DFT results

clean (0001) surface of ruthenium, full inhibitor layer of bis(dimethylamino)dimethylsilane (bound by SiMe2(NMe2)2 → SiC6H17N2* + ½ H2), 1.57 nm² slab cell, inhibitor loading 1.9 molecules/nm²
functional: r2SCAN+rVV10
remark: this method missed its lab check on layers' densities and losses
average reaction energy per molecule: -1.46 eV
ΔE for re-adding the most weakly bound molecule to the layer: -0.79 eV